First-principles data

optB88-vdW gives a sheet of W2SeTe3 (space group Cm) (4 layers) a calculated bandgap of 0.39 eV.

r²SCAN+SOC predicts that Sb substituting for Te (site 1 of 3) in Hg6SSe2Te3 (space group P1) (1 in 9) (remark: doubtful: it includes the strain energy of another functional's geometry) has a ΔE_sub of 0.87 eV.

DFT-PBEsol predicts that RuAl5 (space group I4/mcm) has a mean density of states in a window of roughly ±0.4 eV centred on EF of 0.455 states/eV per atom.

PBEsol+DMFT predicts that Fe3Pt2Ni5 (space group P4/mmm) has a largest screened d-shell local moment in the paramagnetic phase of 2.397 μB and a largest instantaneous d-shell magnetic moment of 2.693 μB.

DFT-HSE06 predicts that the (110) face of MgAuSb (space group F-43m) (6.8 Å film) has a mean density of states in a window of roughly ±0.2 eV centred on EF of 0.213 states/eV per atom.

PET-OMat-S (machine-learned potential) predicts that the (110) face of MgZrPdCu (space group F-43m) (6.8 Å film) has a specific surface energy of 1.33 J m⁻².

WC gives the (11-20) face of MgGeSb2 (space group P3m1) (4.4 Å film) (remark: doubtful: it includes the strain energy of another functional's geometry) a specific surface energy of 0.31 J m⁻².

PET-OMat-S (machine-learned potential) predicts that CsGaH4 (space group Pnma) has a volume of 20.3 A^3/atom.